First-principles data

Ti₃Ru₃AsP₂ in P3, no. 143, spin-orbit: if heavy | isotropic Eliashberg theory in r2SCAN | superconducting Tc within the isotropic approximation to Eliashberg theory 24.6 K
CaC₆ in P6/mmm, no. 191, spin-orbit: if heavy | isotropic Eliashberg theory in r2SCAN | superconducting Tc within the isotropic approximation to Eliashberg theory 18.3 K; vs experiment: CaC6 (R-3m): superconducting temperature 11.5 K (first stage)
Sc₃ZrC₃O in Pm-3m, no. 221 | isotropic Eliashberg theory in PBEsol | superconducting Tc within the isotropic approximation to Eliashberg theory 1.7 K
Zr₃Nb₂MoC₆ in R3m, no. 160 | isotropic Eliashberg theory in r2SCAN | superconducting Tc within the isotropic approximation to Eliashberg theory 7.8 K
SnAs2 in Pnnm, spin-orbit: if heavy | Eliashberg theory (on r2SCAN's linear response, with PBEsol's spin-orbit correction) | superconducting Tc within the isotropic approximation to Eliashberg theory 0.3 K | anisotropic Migdal–Eliashberg critical temperature Tc (r²SCAN, SOC-corrected where applicable) 0.4 K | EPC constant λ 0.44 | r2SCAN logarithmically averaged phonon energy ħω_log, with the spin-orbit coupling correction if any 10.8 meV | Sommerfeld coefficient γ (r2SCAN, SOC-corrected where applicable) 3.20 mJ/(mol K²) | clean-limit London penetration depth (r2SCAN, with any spin-orbit correction) 62 nm
HfZr₂TiPt₄ in P1, no. 1 | isotropic Eliashberg theory in PBEsol | superconducting Tc within the isotropic approximation to Eliashberg theory 0.0 K
Y₄Se₃S in I4/mmm, no. 139 | isotropic Eliashberg theory in PBEsol | superconducting Tc within the isotropic approximation to Eliashberg theory 3.9 K
TiNb₄MoSn₂ in P-4m2, no. 115 | isotropic Eliashberg theory in PBEsol | superconducting Tc within the isotropic approximation to Eliashberg theory 19.7 K
Cu2GeSb in P-6m2 | isotropic Eliashberg theory in r2SCAN | superconducting Tc within the isotropic approximation to Eliashberg theory 1.5 K
Y₂GaP in Cmcm, no. 63 | isotropic Eliashberg theory in r2SCAN | superconducting Tc within the isotropic approximation to Eliashberg theory 0.0 K
Heusler LuNi₂Sn | isotropic Eliashberg theory in r2SCAN | superconducting Tc within the isotropic approximation to Eliashberg theory 1.5 K
Zr₂CO in R-3m, no. 166, spin-orbit: if heavy | isotropic Eliashberg theory in r2SCAN | superconducting Tc within the isotropic approximation to Eliashberg theory 1.6 K
Na2PtGe3 in P63/mmc, spin-orbit: if heavy | Eliashberg theory (on r2SCAN's linear response, with PBEsol's spin-orbit correction) | superconducting Tc within the isotropic approximation to Eliashberg theory 0.7 K | anisotropic Migdal–Eliashberg critical temperature Tc (r²SCAN, SOC-corrected where applicable) 0.8 K | EPC constant λ 0.48 | r2SCAN logarithmically averaged phonon energy ħω_log, with the spin-orbit coupling correction if any 11.6 meV | Sommerfeld coefficient γ (r2SCAN, SOC-corrected where applicable) 4.84 mJ/(mol K²) | clean-limit London penetration depth (r2SCAN, with any spin-orbit correction) 61 nm
ZrNb₂C₃ in P6₃/mmc, no. 194 | isotropic Eliashberg theory in r2SCAN | superconducting Tc within the isotropic approximation to Eliashberg theory 5.4 K
Ti₈N₇ in Fm-3m, no. 225, spin-orbit: if heavy | isotropic Eliashberg theory in r2SCAN | superconducting Tc within the isotropic approximation to Eliashberg theory 20.9 K
NbMo₆N₄ in C2/m, no. 12 | isotropic Eliashberg theory in r2SCAN | superconducting Tc within the isotropic approximation to Eliashberg theory 7.4 K